Simulation summary

When C on the N site (site 3 of 4) in tetragonal Hf6TiN7 in I4/mmm, No. 139 (7.14% C) is calculated with MS0, the near-Fermi-level density of states (DOS, window half-width ≈ 0.4 eV) is 0.313 states/eV per atom. When rhombohedral InAl3As2Sb2 in R3m, No. 160 is calculated with DFT (r2SCAN), the atomic volume is 27.5 Å³ per atom. When the (110) surface of Sr2OsH6 in Fm-3m (5.3 Å film) is calculated with r²SCAN+SOC, the surface energy γ is 0.75 J m⁻². We ran PET-OMat-S (machine-learned potential) on tetragonal HfCo4Ge6 in I-42m, No. 121 (remark: without LO-TO splitting) and found that its maximum zone-center phonon frequency (no LO-TO splitting) is 324 cm^-1. When orthorhombic BaCuGe3 in Fmm2, No. 42 is calculated with DFT (PBEsol), the Debye temperature ΘD from the average sound velocity is 305.2 K. We ran DFT (r2SCAN) on the tetragonal MgGa2Te4(101) surface in I-42m, No. 121 (5.4 Å film) and found that its ionisation energy is 5.69 eV. When trigonal CsLi5Bi2 in P3m1, No. 156 is calculated with DFT (r2SCAN), the elastic constant C11 is 46.97 GPa, the elastic constant C12 is 10.83 GPa, the elastic constant C13 is 1.90 GPa, the elastic constant C33 is 29.20 GPa, the elastic constant C44 is -0.17 GPa and the highest zone-center phonon frequency of the computed cell is 430.4 cm^-1. When Ti2SiGe3 in C222 is calculated with r²SCAN+SOC, the near-Fermi-level density of states (DOS, window half-width ≈ 0.4 eV) is 0.363 states/eV per atom. We ran DFT (r2SCAN) on trigonal Nb4Al2CN in P-3m1, No. 164 and found that its near-Fermi-level density of states (DOS, window half-width ≈ 0.4 eV) is 0.331 states/eV per atom. When the cubic TaRhCoZn(110) surface in F-43m, No. 216 (8.5 Å film) is calculated with DFT (r2SCAN) (remark: doubtful: it includes the strain energy of another functional's geometry), the surface energy γ is 2.34 J m⁻². We ran DFT (PBEsol) on triclinic SbAlTe3 in P-1, No. 2 and found that its atomic volume is 34.8 Å³ per atom. We ran r²SCAN+rVV10 on a neutral Al vacancy in tetragonal PtNi3Al4 in I4/mmm, No. 139 (32-atom cell) and found that its near-Fermi-level density of states (DOS, window half-width ≈ 0.4 eV) is 0.452 states/eV per atom. We ran BLYP+D3 on tetragonal CdIn2GeN4 in I-42m, No. 121 and found that its enthalpy of formation is -0.20 eV atom⁻¹. When tetragonal NaBTiO4 in I-4, No. 82 is calculated with BLYP, the computed E_gap is 4.10 eV. When the trigonal Nb3MoAl2C2(11-20) surface in P3m1, No. 156 (7.7 Å film) is calculated with r²SCAN+SOC, the computed E_gap is 0.00 eV. We ran r²SCAN+SOC on Pb on the Sb site (site 3 of 3) in orthorhombic La4Ni3Sb8 in Fmm2, No. 42 (1 in 16) (remark: doubtful: it includes the strain energy of another functional's geometry) and found that its substitutional energy is 0.99 eV. We ran DFT (r2SCAN) on a (100) film of SrMgAg5 (about 7 Å thick) and found that its work function is 3.96 eV. When RbLaMo2O8 in P4/nnc is calculated with DFT (PBEsol), the computed largest energy gap near the Fermi level is 3.807 eV and the computed energy gap between occupied and unoccupied states is 3.807 eV. We ran hybrid DFT (HSE06) on the orthorhombic TiW2NbO8(100) surface in Cmm2, No. 35 (10.1 Å film) and found that its computed E_gap is 0.00 eV. When the rhombohedral PtPdNi2(11-20) surface in R-3m, No. 166 (6.7 Å film) is calculated with hybrid DFT (HSE06), the computed E_gap is 0.00 eV. We ran DFT (LDA) on a neutral native Ni interstitial in tetragonal NiCo2Te4 in I41/amd, No. 141 (28-atom cell) and found that its near-Fermi-level density of states (DOS, window half-width ≈ 0.4 eV) is 0.480 states/eV per atom. We ran HSE12+SOC on the monoclinic MoIr5(010) surface in C2/m, No. 12 (5.8 Å film) and found that its near-Fermi-level density of states (DOS, window half-width ≈ 0.2 eV) is 0.690 states/eV per atom. We ran hybrid DFT (HSE06) on Ge on the In site (site 3 of 3) in triclinic Cu4In3AlSe8 in P1, No. 1 (1 in 6) and found that its computed energy gap between occupied and unoccupied states is 0.000 eV. When the orthorhombic Fe5Ni6Ge(001) surface in Immm, No. 71 (10.5 Å film) is calculated with hybrid DFT (HSE06) (remark: doubtful: it includes the strain energy of another functional's geometry), the surface energy γ is 2.21 J m⁻².